Within r²SCAN, cubic TaC (space group No. 225) (under [111] uniaxial tensile stress) is found to have a true axial stress σt under 1% tensile strain of 4.81 GPa, a true axial stress σt under 2.5% tensile strain of 11.9 GPa, a true axial stress σt under 5% tensile strain of 23.5 GPa, a true axial stress σt under 7.5% tensile strain of 33.8 GPa and a true axial stress σt under 10% tensile strain of 43.5 GPa.

Within RPBE, an ordered alloy with Ge substituting for 1 of 16 Mo atoms in Mo (space group No. 229) (Mo15Ge (Pm-3m), neutral cell, [100] uniaxial tension with lateral and shear stresses relaxed) is found to have a true axial stress σt under 1% tensile strain of 2.95 GPa, a true axial stress σt under 2.5% tensile strain of 7.03 GPa, a true axial stress σt under 5% tensile strain of 13.0 GPa, a true axial stress σt under 7.5% tensile strain of 17.5 GPa, a true axial stress σt under 10% tensile strain of 20.8 GPa and a true axial stress σt under 12.5% tensile strain of 22.1 GPa.

Within r²SCAN, orthorhombic NiAl3 (space group No. 62) (Fe3C type, c < a < b setting, pulled along [010] with all other stress components zero) (remark: past the first instability in r2SCAN) is found to have a true axial stress σt under 12.5% tensile strain of 13.8 GPa, a true axial stress σt under 13.5% tensile strain of 14.1 GPa, a true axial stress σt under 15% tensile strain of 13.6 GPa and a true axial stress σt under 17.5% tensile strain of 9.15 GPa.

Within GGA-PBEsol, an ordered alloy with Be substituting for 1 of 16 Ge atoms in Ge (space group No. 227) (charge-neutral Ge15Be cell with R3m symmetry, under [111] uniaxial tensile stress, remaining stresses zero) is found to have a true axial stress σt under 15% tensile strain of 13.0 GPa, a true axial stress σt under 17.5% tensile strain of 14.2 GPa, a true axial stress σt under 20% tensile strain of 14.9 GPa, a true axial stress σt under 21.1% tensile strain of 14.9 GPa, a true axial stress σt under 22.5% tensile strain of 14.8 GPa and a true axial stress σt under 25% tensile strain of 14.4 GPa.

cubic ZnS (space group No. 216) (under [100] uniaxial tensile stress) was studied in RPBE, where its true axial stress σt under 30% tensile strain equals 19.7 GPa.

hexagonal TiB2 (space group No. 191) (AlB2-type crystal, [10-10] tensile test, cell otherwise free to relax) was studied in GGA-PBEsol, where its true axial stress σt under 1% tensile strain equals 6.36 GPa, its true axial stress σt under 2.5% tensile strain equals 15.2 GPa, its true axial stress σt under 5% tensile strain equals 28.5 GPa, its true axial stress σt under 7.5% tensile strain equals 39.7 GPa, its true axial stress σt under 10% tensile strain equals 48.3 GPa and its true axial stress σt under 12.5% tensile strain equals 54.4 GPa.

An ordered alloy with Cr substituting for 1 of 8 Ti atoms in TiN (space group No. 225) (neutral Ti7CrN8 cell of symmetry Fm-3m, in tension along [100], other stresses relaxed) was studied in r²SCAN (remark: the structure may change to another form before the highest stress; the magnetic moment jumps along the path), where its true axial stress σt under 22.5% tensile strain equals 28.3 GPa and its true axial stress σt under 25% tensile strain equals 27.4 GPa.

cubic NiAl (space group No. 221) (stretched along [100] with all other stress components relaxed to a constant 2 GPa hydrostatic tension, stress and strain in excess of their hydrostatic values) was studied in r²SCAN, where its true axial stress σt under 15% tensile strain equals 8.94 GPa, its true axial stress σt under 17.5% tensile strain equals 10.2 GPa, its true axial stress σt under 20% tensile strain equals 11.3 GPa, its true axial stress σt under 22.5% tensile strain equals 12.4 GPa, its true axial stress σt under 25% tensile strain equals 14.2 GPa and its true axial stress σt under 27.5% tensile strain equals 16.5 GPa.

Within r²SCAN, cubic Ru (space group No. 225) (uniaxial deformation normal to the (100) planes, Poisson effect suppressed) (remark: run without spin, though a magnetic state lies lower at the highest stress; past the first instability in r2SCAN) is found to have a true axial stress σt under 27% tensile strain of 56.8 GPa, a true axial stress σt under 30% tensile strain of 55.9 GPa and a true axial stress σt under 33% tensile strain of 54.3 GPa.

Within r²SCAN, an ordered alloy with Cd substituting for 1 of 16 W atoms in W (space group No. 229) (W15Cd (Pm-3m), neutral cell, [100] uniaxial tension with lateral and shear stresses relaxed) is found to have a true axial stress σt under 1% tensile strain of 3.60 GPa, a true axial stress σt under 2.5% tensile strain of 8.52 GPa, a true axial stress σt under 5% tensile strain of 15.5 GPa, a true axial stress σt under 7.5% tensile strain of 20.2 GPa, a true axial stress σt under 10% tensile strain of 22.6 GPa and a true axial stress σt under 12.5% tensile strain of 23.6 GPa.

Within RPBE, Ni2Si (space group Pnma) (Co2Si-type structure, axes b < a < c, in tension along [001], other stresses relaxed) is found to have a true axial stress σt under 11.2% tensile strain of 10.8 GPa, a true axial stress σt under 12.5% tensile strain of 11.0 GPa, a true axial stress σt under 15% tensile strain of 11.9 GPa, a true axial stress σt under 17.5% tensile strain of 12.6 GPa, a true axial stress σt under 18.8% tensile strain of 12.9 GPa and a true axial stress σt under 20% tensile strain of 13.0 GPa.

cubic AlP (space group No. 216) (under [110] uniaxial tensile stress) was studied in GGA-PBEsol, where its true axial stress σt under 15% tensile strain equals 13.2 GPa, its true axial stress σt under 17.5% tensile strain equals 14.3 GPa, its true axial stress σt under 20% tensile strain equals 14.8 GPa and its true axial stress σt under 22.5% tensile strain equals 14.6 GPa.